{"compound": "OH-terminated amorphous SiO2 (4.1 OH nm⁻²)", "system": "reaction O-H* + hexyne → O-(hexyne·H)* (hexyne = 3-hexyne), 1.45 nm² supercell, gas pressure 10 Pa", "method": "transition-state theory on r2SCAN+rVV10", "remark": "this method missed its lab check on sticking probabilities; one patch of a glass that a learned potential made; the slab has a lower form", "log10 of the net turnover frequency in s⁻¹ at 150 °C, neglecting competing reactions": -8.7, "log10 of the net turnover frequency in s⁻¹ at 250 °C, neglecting competing reactions": -7.3, "log10 of the net turnover frequency in s⁻¹ at 350 °C, neglecting competing reactions": -6.3, "log10 of the net turnover frequency in s⁻¹ at 450 °C, neglecting competing reactions": -5.6}